| Crystal | Symmetry | System | Functional | Remark | Result |
|---|---|---|---|---|---|
| IrO2 | P42/mnm | Sb migration by the vacancy mechanism, on Ir's site, paired with a vacancy of Ir | optB86b-vdW on r2SCAN geometries | not checked against measurements; a structure wasn't relaxed in its final electronic state | solute-vacancy binding energy (positive if they attract) 0.36 eV |
| Si2H6* → 2 SiH3* step on the Si-terminated Mo3Si(110) surface at a precoverage of 3.7 PF3 per nm² | - | supercell area of 1.35 nm² | harmonic transition-state theory on RPBE//rev-vdW-DF2 | the layer rearranges into a higher form than its reference, and a lower one may exist; the saddle is mainly another motion than the bond's breaking | log10 of the backward rate constant in s⁻¹ (300 °C, per site at unit coverages) 5.6; log10 of the reaction probability per collision from the gas (300 °C, if the layer doesn't block it) -10.3 |